First-principles data

molybdenum (Mo) (space group Im-3m), interstitial O paired with Ta substituting for Mo, periodic simulation cell of 108 sites | RPBE on rescaled r2SCAN geometries (remark: not checked against measurements) | binding energy (most stable structure identified, positive for attraction and negative for repulsion): 0.267 eV
ruthenium (Ru) (space group P63/mmc), interstitial N paired with Mo substituting for Ru, periodic simulation cell of 96 sites | RPBE on rescaled r2SCAN geometries (remark: not checked against measurements) | binding energy (most stable structure identified, positive for attraction and negative for repulsion): 0.391 eV